crystal; space group; case; theory; remark; result
clean β-Si3N4(0001) surface; -; "B atom (in B2H5; bonded to 3 H and B, and to N of the surface; B-B 1.85 Å, B-surface N 1.54 Å) of reacted B2H6 (split into B2H5 (on N and Si) and H (on Si)), coverage 0.67 per nm²"; r2SCAN ΔSCF on r2SCAN+rVV10 geometries; "not checked against measurements; the surface is metastable, as it has a lower form; other products may be lower"; "B 1s XPS chemical shift referenced to the B atom bonded to B and 4 H in the free B2H6 molecule -0.20 eV; initial-state B 1s CLS vs. B with 4 H and one B as nearest neighbors in B2H6 vapor 1.90 eV; core-hole screening contribution to the B 1s binding energy shift with respect to B bound to 4 H and another B in gaseous B2H6 -2.10 eV"
bare, distorted (100) surface of cubic TaN; -; B atom (bonded to 3 F, and to N of the surface) of intact adsorbed BF3, coverage 0.65 per nm²; r2SCAN ΔSCF on r2SCAN+rVV10 geometries; "not checked against measurements; the thin slab distorts; the surface is metastable, as it has a lower form; the slab is probably too thin, so it may be 0.4 eV off"; "work-function-corrected B 1s binding energy shift vs. B with 3 bonded F neighbours in BF3 vapour (Φ of the adsorbate-free surface added) -5.30 eV; initial-state B 1s binding energy shift (vs. B bound to 3 F in gaseous BF3, work function of the adsorbate-free surface added) -1.43 eV; final-state (FS) term of the B 1s CLS (ref. B bound to 3 F in BF3 gas, adsorbate-free surface WF added) -3.87 eV"
cubic boron monoarsenide; -; As-on-B antisite complexed with an As-on-B antisite, charge 0, atom: B with 4 As at 2.05 to 2.09 Å, 3.5 Å from the defect; PBEsol ΔSCF on r2SCAN geometries; "such values missed their lab check, which had only other elements; one k-point can split like atoms by about 0.3 eV"; B 1s core-level binding energy shift from the defect-free crystal 0.10 eV
h-BN; P63/mmc; Be on B's site next to O on N's site, at the measured lattice, charge 0, atom: B with 2 N at 1.42 to 1.43 Å and 1 O at 1.44 Å, 1.4 Å from the defect; HSE06 ΔSCF on r2SCAN geometries; such values missed their lab check, which had only other elements; B 1s core-level binding energy shift from the defect-free crystal 1.40 eV
hydroxylated anatase TiO2(001) surface (4.7 terminal OH/nm²); -; B atom (bonded to 3 F, and to O of the surface) of intact adsorbed BF3, coverage 0.78 per nm²; PBEsol ΔSCF on r2SCAN+rVV10 geometries; "not checked against measurements; the real surface's full reconstruction is left out"; B 1s binding energy shift relative to B bonded to 3 F in gas-phase BF3 -3.62 eV
zinc blende gallium monoarsenide; -; B substituting for Ga complexed with Te substituting for As, charge +1, atom: B with 3 As at 2.15 Å and 1 Te at 2.39 Å, part of the defect; r2SCAN ΔSCF; "such values missed their lab check, which had only other elements; one k-point can split like atoms by about 0.3 eV; less sure, as charge may have moved towards the hole"; "B 1s XPS chemical shift vs. B on the Ga site (q = 0) 0.45 eV; final-state component of the B 1s CLS (vs. B_Ga with q = 0) -0.01 eV"
4H-carborundum; -; Al substituting for Si complexed with B substituting for Si, 4H polytype, charge 0, on the Si site with 4 C at 1.88 to 1.89 Å and the Si site with 4 C at 1.89 to 1.90 Å, atom: B with 3 C at 1.60 to 1.66 Å, part of the defect; HSE06 ΔSCF on r2SCAN geometries; such values missed their lab check, which had only other elements; B 1s XPS chemical shift vs. B on the Si site (q = -1) 0.74 eV
hydroxylated monoclinic ZrO2(-111) surface (4.5 bridging OH/nm²); -; B atom (bonded to 3 F, and to O of the surface) of intact adsorbed BF3, coverage 0.75 per nm²; r2SCAN ΔSCF on r2SCAN+rVV10 geometries; "not checked against measurements; a bond of the surface opens"; "B 1s binding energy shift relative to B bonded to 3 F in gas-phase BF3 -3.84 eV; initial-state contribution to the B 1s core-level shift relative to B bonded to 3 F in gas-phase BF3 -1.13 eV; final-state relaxation contribution to the B 1s chemical shift from boron bonded to 3 fluorine atoms in the free BF3 molecule -2.71 eV"